First-principles data

HSE06 gives the Ba_Hf–W_Hf center in monoclinic hafnium(IV) oxide in P2₁/c (charge -2, spin 1, about C1 symmetry, nucleus: Ba with 8 O at 2.35 to 3.34 Å, part of the defect, 3.38 Å from the atom with the most spin) (remark: the isotropic part lacks core polarization) an isotropic ¹³⁷Ba hyperfine coupling a of 3.11 MHz and an anisotropic ¹³⁷Ba hyperfine parameter b (A∥ = a + 2b) of 0.46 MHz.

r²SCAN on HSE06 geometries predicts that the point defect Ba_Zr in monoclinic zirconium(IV) oxide (charge -1, spin 1/2, about C1 symmetry, nucleus: Ba with 8 O at 2.39 to 3.28 Å, part of the defect, 4.45 Å from the atom with the most spin) (remark: this charge is never the stable one; the isotropic part lacks core polarization) has an isotropic ¹³⁷Ba hyperfine coupling a of 95.2 MHz and an anisotropic ¹³⁷Ba hyperfine parameter b (A∥ = a + 2b) of 29.9 MHz.